According to DFT-PBEsol, L12 AuCu₃ has a density of states within about 0.2 eV of the Fermi level of 0.256 states/eV per atom, a mean Fermi velocity of 8.678 10⁵ m/s, a shear modulus (Hill average) of 55.92 GPa, a Young's modulus (Hill average) of 151.2 GPa, an elastic constant C11 of 213.5 GPa and an elastic constant C12 of 147.9 GPa. Experiment gives it a C11 of 190.7 GPa (single crystal) and a C12 of 138.3 GPa (single crystal). Experiment gives AuCu3 (fcc, Fm-3m) a Young's modulus of 114.74 GPa (polycrystal).
At the PBE+D3(BJ) level, trigonal indium gallium telluride (In₃GaTe₄) (P3m1) (-2% biaxial strain in the (0001) plane) shows a hole mass (harmonic mean over directions) of 0.147 m_e, an energy relative to the unstrained cell of 6.159 meV/atom and a mean in-plane stress, positive in tension of -1.411 GPa.